At the LAK on r²SCAN geometries level, an O atom (bonded to 2 In and 2 Zn at 1.85 to 2.41 Å) in non-crystalline InGaZnO₄ formed by cooling at 3 kelvin per picosecond (defect-free, quenched sample 5) (remark: such values missed their lab check; a learned potential made the glass) shows a quadrupole coupling C_Q of ¹⁷O of 2.39 MHz.